rhombohedral Ta2NbWC3 (space group R3m, rhombohedral), neutral antisite Ta on the W sublattice, 28-atom cell, from the pure elements
functional: PET-OMAD-S (machine-learned potential)
formation energy: -0.96 eV

rhombohedral SrB2PtO6 (space group R-3, rhombohedral), substitutional Ge impurity at the B site, 1 in 8
functional: r2SCAN
lattice constant a: 4.918 Å
lattice constant c: 16.95 Å
mean distance from the doped site to its 3 nearest neighbours: 1.780 Å
change in volume per atom: 2.646 %

tetragonal Tl2CuNiF6 (space group P4/mmm, tetragonal), neutral Tl vacancy defect, 30-atom cell, from the pure elements
functional: r2SCAN
remark: not the ground state; doubtful
formation energy: 2.76 eV

tetragonal CsMgBi (space group P4/nmm, tetragonal), (100) surface plane, 10.0 Å film
functional: PET-MAD-S 1.6 (machine-learned potential)
surface energy: 0.37 J/m2

monoclinic Ge7Si4C (space group Cm, monoclinic), neutral antisite Ge on the Si sublattice (site 4 of 4), 36-atom cell, from the pure elements
functional: PBEsol
formation energy: -0.01 eV

rubidium(I) oxide (Rb2O), slab cut parallel to the (10-10) plane, about 14 Å thick, with K for the outermost Rb
functional: HSE06
electron affinity: 1.21 eV

hexagonal ScV2B6 (space group P6/mmm, hexagonal), neutral interstitial B, 27-atom cell
functional: LDA
density of states within about 0.4 eV of the Fermi level: 0.341 states/eV per atom

Mg3RhCu2 (space group P4/mmm)
functional: PBEsol
volume: 14.9 Å³/atom

MgRh2Bi4 (space group R-3m)
functional: PBEsol
remark: without LO-TO splitting
highest zone-center phonon: 268 cm-1

orthorhombic LaZn2GaGe (space group Imm2, orthorhombic), (010) surface plane, 8.6 Å film
functional: r2SCAN
remark: doubtful
density of states within about 0.2 eV of the Fermi level: 0.477 states/eV per atom

tetragonal Ti2NiAu (space group P4mm, tetragonal)
functional: PBEsol
computed band gap: 0.00 eV

orthorhombic Mg2Cd3AgCu2 (space group C222, orthorhombic)
functional: vdW-DF
remark: doubtful: it includes the strain energy of another functional's geometry
energy of mixing from MgAg2Cu and MgCd2Cu in the I4/mmm structure: -8.516 meV/atom